First-principles data

According to r2SCAN+U, MgFe2O3 (C2/c) has a volume of 10.0 Å^3/atom.